## Co2Pt3Ni2 in I4mm
GGA-PBEsol results
ΔH_f: -0.04 eV atom⁻¹

## KSnBi in P63mc
r²SCAN results
ΔH_f: -0.35 eV atom⁻¹

## KAgHgS2 in P1
DFT-LDA results
remark: doubtful: it includes the strain energy of another functional's geometry
ΔH_f: -0.54 eV atom⁻¹

## Zr2Ta3NbN2 in P4mm
PBEsol+SOC results
remark: doubtful: it includes the strain energy of another functional's geometry
ΔH_f: -0.93 eV atom⁻¹

## TiVMo2N2 in Amm2
DFT-LDA results
remark: doubtful: it includes the strain energy of another functional's geometry
ΔH_f: -0.99 eV atom⁻¹

## HfTiVN4 in Cmc21
GGA-PBEsol results
ΔH_f: -1.46 eV atom⁻¹

## Ru4Ni5Pt in Amm2
r²SCAN results
ΔH_f: 0.13 eV atom⁻¹

## Ba2CoZnN2 in Pmmm
GGA-PBEsol results
ΔH_f: -0.38 eV atom⁻¹

## HgGeBi2 in I-42d
MACE-MPA-0 (machine-learned potential) results
ΔH_f: 0.21 eV atom⁻¹

## PbMn2STe2 in Imm2
PET-OMat-S (machine-learned potential) results
remark: not the ground state
ΔH_f: -0.22 eV atom⁻¹

## ordered Mg0.5Zn0.5S in R3m
r²SCAN+D4 results
remark: doubtful: it includes the strain energy of another functional's geometry
ΔH_f: -1.36 eV atom⁻¹

## TaMn4Mo5 in P4/mmm
DFT-LDA results
remark: doubtful: it includes the strain energy of another functional's geometry
ΔH_f: 0.23 eV atom⁻¹